Simulation summary

- CdS (0001)–TaNi<sub>2</sub> interface: DFT-r2SCAN interface energy 0.86 J/m²
- PbZr0.25Hf0.75O3/SrSnO3 on PbZr0.25Hf0.75O3(001): a dielectric-dependent hybrid + spin-orbit coupling (remark: this method failed a lab check: barrier for electrons) electron barrier from the first layer into the second -0.898 eV
- KLuS<sub>2</sub> (10-14)/rhombohedral MoS<sub>2</sub> (0001) junction: r2SCAN+rVV10 work of separation 0.35 J/m², shortest distance across 3.32 Å, interface dipole -0.26 eV
- CdPSe<sub>3</sub>/ZrNI vdW heterojunction: HSE06 with r2SCAN's spin-orbit shift calculated lower sheet's gap 1.168 eV, calculated upper sheet's gap 2.368 eV
- Fm-3m TaN(100) on Cc Ga2Se3(010): r2SCAN+rVV10 shortest distance across 2.59 Å, interface dipole -1.47 eV
- Ti2AlC on AlGaN2(000-1): DFT-r2SCAN interface energy -3.11 J/m²
- Pm-3m VIr3(110) on I41/amd ScVO4(101): r2SCAN+rVV10 with HSE06 band edges (remark: this method failed a lab check: a barrier's change between two metals on one substrate) electron barrier 0.39 eV, hole barrier 3.75 eV
- RhPb2 on Si(110): r2SCAN with HSE06 band edges (remark: this method failed its lab check) electron barrier 0.64 eV, hole barrier 0.48 eV